| Crystal | Space group | Functional | Result |
|---|---|---|---|
| barium zirconium oxide BaZr₂O₅ | C2/m, No. 12 | HSE06 hybrid DFT | theoretical min. direct gap 5.00 eV; theoretical band-gap energy (incl. SOC) 4.66 eV |
| zinc zirconium telluride ZnZrTe₂ | Amm2, No. 38 | r2SCAN meta-GGA | DOS at the Fermi level (SOC included) 0.13 per eV per atom |
| HfCaTeO₆ | P-31c, No. 163 | r2SCAN meta-GGA | magnitude of CQ(O) 6.23 MHz; O NQR frequency ν_NQR (highest line) 1.85 MHz |
| Mg2Pd2Sn | Immm | r2SCAN meta-GGA | principal EFG component Vzz at the Mg site 0.88 ×10²¹ V/m²; (Vxx − Vyy)/Vzz at the Mg site 0.95; magnitude of CQ(Mg) 4.22 MHz; Mg NQR frequency ν_NQR (highest line) 1.12 MHz; principal EFG component Vzz at the Pd site -7.89 ×10²¹ V/m²; (Vxx − Vyy)/Vzz at the Pd site 0.98 |
| intermetallic Y₃Al₁₁ | Immm, No. 71 | r2SCAN meta-GGA | shear modulus G 41.5 GPa; Young's modulus 106 GPa; Poisson's coefficient ν 0.28; ρ_calc 3.46 g/cm^3; K 81.4 GPa; universal anisotropy index A^U 0.34 |
| Ba2MnNbS6 | R-3m | r2SCAN meta-GGA | maximum local spin magnetic moment μ_spin within a sphere 3.61 Bohr magnetons |
| Y2ScAlN | P4/mmm | r2SCAN meta-GGA | shear modulus G 74.7 GPa; Young's modulus 179 GPa; Poisson's coefficient ν 0.20; ρ_calc 4.34 g/cm^3; K 99.0 GPa; universal anisotropy index A^U 0.07 |
| SnBr₄·5H₂O | C2/c, No. 15 | r2SCAN+rVV10 | electron occupation of the 5s subshell per tin atom 1.0; VBM-referenced center of mass of the occupied Sn 5s partial DOS -7.50 eV; electron occupation of the 5p subshell per tin atom 1.2; VBM-referenced center of mass of the occupied Sn 5p partial DOS -3.41 eV; electron occupation of the 2p subshell per oxygen atom 5.0; VBM-referenced center of mass of the occupied O 2p partial DOS -4.40 eV |